Calculated properties

When NaYF4 (R-3m) is calculated with GGA-PBE (remark: doubtful), the lowest optical phonon at the zone centre (negative if imaginary) is 95.20 cm⁻¹.

We ran GGA-PBEsol on ScSbGe2Te2 (No. 99) and found that its lattice constant a is 3.914 Å, its lattice constant c is 9.066 Å, its density is 6.781 g/cm³, its mean distance to the nearest neighbour is 2.899 Å, its shortest distance from Ge to its first shell of neighbours is 2.768 Å and its longest distance from Ge to its first shell of neighbours is 2.942 Å.

We ran PBE+D3(BJ) on TiMo2S3Se3 (P3m1) and found that its energy of formation is -0.94 eV per atom.

We ran GGA-PBEsol on Cs3AgO (No. 194) (remark: doubtful) and found that its hole mass (harmonic mean over directions) is 1.108 m_e.

We ran GGA-PBE on Li2PtC2 (No. 164) (remark: doubtful) and found that its density of states within about 0.2 eV of the Fermi level is 0.019 states/eV per atom.

We ran SevenNet-l3i5+D3(BJ) (machine-learned potential) on WMoS2Se2 (P3m1) (+1.2% biaxial strain in the (0001) plane) and found that its energy relative to the unstrained cell is 3.765 meV/atom and its mean in-plane stress, positive in tension is 2.620 GPa.

We ran GGA-PBEsol on Ni5Au7AgSb3 (No. 38) and found that its energy of formation is 0.09 eV per atom.

When AlB3N4 (No. 44) is calculated with GFN1-xTB (tight binding) (remark: doubtful: it relaxed to a cell whose proportions differ from the given one's by over 8%), the volume is 11.6 Å³ per atom.

We ran optB88-vdW on ZrN (No. 187) (remark: doubtful: it includes the strain energy of another functional's geometry) and found that its energy of formation is -1.60 eV per atom. Experiment gives ZrN (Fm-3m) a formation enthalpy of -87 kcal/mol (298 K).

We ran GGA-PBE on HgZnGaSb2 (No. 10) (cell parameters taken from HgZnGaBi2) and found that its calculated band gap is 0.00 eV.

When ordered Si0.5Ge0.5 (No. 8) is calculated with r²SCAN, the energy of formation is 0.01 eV per atom.

When Li3OCl (Pm-3m) is calculated with DFT-LDA, the calculated band gap is 4.65 eV.